We ran PBEsol+D3 on the (11-20) facet of ordered Mg0.5Zn0.5O (P3m1) (6.6 Å slab) and found that its calculated electronic band gap is 2.30 eV. Experiment gives Mg0.5Zn0.5O (alloy) a band gap of 4.5 eV (film). We ran HSE06 on ordered Cd0.5Zn0.5Te0.5Se0.5 (Pmm2) and found that its calculated electronic band gap is 1.36 eV. When SrAg2Sn2 (I4/mmm) is calculated with LDA, the calculated electronic band gap is 0.00 eV. We ran PBE on the (100) surface of InAl2PAs2 (Imm2) (8.2 Å film) and found that its calculated electronic band gap is 1.24 eV.